Computed values

Q: What does r²SCAN give for Mn replacing Ni at the coincidence-site interface joining the (110) face of NiAl to the (110) face of body-centred cubic Ta (one solute atom per 0.70 nm², matched at 2:3 surface cells, rotated by 0°, Ta strained by 0.1% and 0.1%) (remark: not checked against measurements; an idealized interface, with no sites tried inside the Ta; the conductor would break within itself first)?
A: The ΔE_seg^FS from substitutional bulk NiAl sites, solute on the Ta fracture surface (negative = bound) is -0.04 eV.